Computed values

We ran WC on As1 Ga4 N3 in P4̄3m, #215 (remark: doubtful: it includes the strain energy of another functional's geometry) and found that its ΔH_mix relative to GaAs (F4̄3m) and GaN (F4̄3m) is 288.8 meV/atom.
We ran PET-OMat-S (machine-learned potential) on Ga4As3N in P-43m and found that its ΔH_mix relative to GaAs (F4̄3m) and GaN (F4̄3m) is 178.7 meV/atom.